Calculated properties

At the r2SCAN meta-GGA level, cubic Ba₂GaTaO₆ (Fm3̄m) (remark: without LO-TO splitting) shows a top zone-centre optical mode of 789 1/cm.